Na2HfO3 [C2/m] by r²SCAN+rVV10 → density 6.25 g/cm³, cohesive energy 5.80 eV/atom
ZnSc3Ga5TiO15 [C2/m] by r2SCAN meta-GGA → shear modulus 67 GPa, Young's modulus 177 GPa
orthorhombic Mo5InB5 [Cmmm], (010) facet by the study of adsorption in HSE06 (starting from r²SCAN's structures) → adsorption energy of O by HSE06 1.31 eV
tetragonal La2SbTe [P4/mmm] by r²SCAN+rVV10 → density 6.40 g/cm³, energy above competing phases 0 meV/atom, cohesive energy 5.16 eV/atom, states at Fermi level 0.41 per eV per atom
tetragonal LiMg4RhF12 [I41md], (100) facet by the study of adsorption in HSE06 (starting from r²SCAN's structures) → adsorption energy of CO by HSE06 -2.30 eV
rhombohedral Ce3Y5O13 [R-3] by r2SCAN meta-GGA (remark: the magnetic order is undecided) → net moment 0.05 μB per atom
orthorhombic Co2ZrO6 [Pbcn] by r2SCAN meta-GGA → volume 9.4 Å³ per atom
monoclinic Nb5S6F6 [C2/c], (001) facet by r²SCAN+rVV10 → surface energy 0.12 J/m²
orthorhombic RaBaWO5 [Pnma] by r2SCAN meta-GGA → bulk modulus 85 GPa
orthorhombic SiSe2 [Ibam] by the study of doping limits (r²SCAN+rVV10, against HSE06's band edges) → p-type doping limit above the valence-band top -1.02 eV
Tl6Si2O7 [P-3], (10-10) surface by r2SCAN meta-GGA → ionization potential 4.43 eV
LiCu15InB15S32 [P-4] by B3LYP → energy of formation -0.46 eV per atom